DFT results

ordered GeS0.5Se0.25Te0.25 (space group No. 6), neutral S-site vacancy (site 1 of 2), 32-atom host supercell, chemical potentials taken from the elemental phases by PBEsol (remark: doubtful: it includes the strain energy of another functional's geometry) -> E_f 2.39 eV
kesterite-type Cu2S4SnZn, Cd-on-Zn substitution, 1 in every 4 substituted by vdW-DF2 (remark: doubtful: it includes the strain energy of another functional's geometry) -> substitution energy E_sub 0.60 eV